With DFT (PBEsol), we obtain for BeAu2GeO4 [I-4, tetragonal] a formation enthalpy of -1.01 eV/atom. Calculations on Ag2ZnGeS3Te [Cm, monoclinic] with HSE06 hybrid DFT yield a formation enthalpy of -0.40 eV/atom. With optB86b-vdW, we obtain for CaZrSb2 [R3m, rhombohedral] (remark: doubtful: it includes the strain energy of another functional's geometry) a formation enthalpy of -0.79 eV/atom. With PET-OMat-S (machine-learned potential), we obtain for SrPAs [Cmcm, orthorhombic] a formation enthalpy of -0.56 eV/atom.